Formula	Symmetry	Case	Method	Remark	Result
solid In(C17H32N3)(Me)2 (C17H32N3 has SMILES CCN(CC)C(=NC1CCCCC1)[N-]C1CCCCC1)	-	hypothetical molecular crystal, C2/c, primitive cell containing 2 f.u., structure prototype: the Al analog	rev-vdW-DF2	this method missed its lab check on differences between like compounds; the real compound may be bridged, and far less volatile; this functional's sublimation energies depend on the pseudopotentials	ΔE_sub (static, no vibrations) 132.2 kJ/mol; sublimation enthalpy at 298 K, estimated as the static lattice energy magnitude minus 2RT 127.2 kJ/mol; cohesive energy of the crystal relative to unrelaxed molecules 137.1 kJ/mol; single-molecule energy change on optimisation in vacuo from the solid-state geometry -4.9 kJ/mol
As2Se3	C2/m	interstitial C	HSE06	a lower state may be missing; a charge may not be stable; this method missed its lab check	transition level ε(4+/2+) measured from the VBM 0.09 eV; transition level ε(4+/2+) measured down from the CBM 0.93 eV
the gas-phase ion-pair formation e⁻ + SnMe2(OH)2 → SnMe(OH)2⁺ + CH3⁻ + e⁻	-	-	r2SCAN-D4//ωB97X-D3(BJ)	not checked against measurements	thermodynamic threshold energy at 0 K 10.00 eV
amorphous SiO2 with 4.1 OH per nm²	-	tetrakis(dimethylamido)zirconium adsorbed on a full inhibitor layer of acetic acid (bound by AcOH + OH* → C2H3O2* + H2O; 3.4 per nm²), 1.45 nm² cell, gas at 10 Pa	transition-state theory on HSE06-D3(BJ)//r2SCAN+rVV10	not checked against measurements; one patch of a glass that a learned potential made; the slab has a lower form; with estimated vibrations	log10 θ_mol,eq (fractional, non-reactive) at 250 °C -9.5
HCHO adsorbed on Al3Sc(111) exposing both Al and Sc atoms	-	-	rev-vdW-DF2	this method missed its lab check on binding energies	adsorption Gibbs free energy ΔG_ads(T, p) at T = 200 °C and p = 10 Pa, harmonic approximation -0.89 eV; adsorption Gibbs free energy ΔG_ads(T, p) at T = 300 °C and p = 10 Pa, harmonic approximation -0.63 eV; adsorption Gibbs free energy ΔG_ads(T, p) at T = 400 °C and p = 10 Pa, harmonic approximation -0.37 eV
sinoite (Si2N2O)	-	O antisite on the N site complexed with substitutional F on the O site, most favourable atomic arrangement for each defect charge	DD-r2SCAN	not checked against measurements	lowest eigenvalue of the elastic dipole tensor in charge state 0 (positive for lattice expansion) -12.6 eV; intermediate eigenvalue of the elastic dipole tensor in charge state 0 (positive for lattice expansion) -6.1 eV; maximum eigenvalue of the elastic dipole tensor Pij for q = 0 (positive = expansive) 6.8 eV
Al0.75Sc0.25N (wurtzite), La content 8.33% of cation sites	-	biaxially strained (0%) (0001) film, single Al32Sc12La4N48 SQS, coherent polarization reversal through the layered hexagonal phase	r²SCAN	not checked against measurements	polarization switching barrier 347.3 meV per formula unit; E_reversed − E_initial (dopants fixed in place) 22.1 meV per formula unit; Ps along c (ΔP/2) 110.8 μC/cm²
[VO2(C3H4O4)(H2O)3]⁺(aq)	-	distorted octahedral, singlet, ligand bound by 1 carboxyl O, protonated at carboxyl O ×2; ligand, in any protonation state: malonate	B3LYP-D4/C-PCM with no outer waters	-	V–O(carboxyl) distance 2.300 angstrom; bond length R(V–O_oxo) 1.604 angstrom; shortest V–O(aqua) bond length 2.052 angstrom; longest V–OH2 bond length 2.234 angstrom